Mg on Ga's site with added H near the interface of Si3N4 on the polar faces of GaN, Ga-face GaN(0001)/Si3N4, interface no. 1, 3.2 Å on the GaN side / r2SCAN (remark: one site in one model; shallow levels aren't counted; its depth differs with its charge) / stable charge across the gap of GaN: 0.00 e